Q: What does r²SCAN give for cleavage along a (100) plane doped with W at Mo sites in cubic Mo (Im3̄m) (W coverage 2.52 atoms nm⁻² or 1 per 4 primitive 1×1 cells, no net cell charge, cleavage through a 1.58 Å interlayer gap, W on the relaxed free surface after separation) (remark: r2SCAN probably overstates the clean faces' magnetism)?
A: The WF (of the face with W) is 4.07 eV.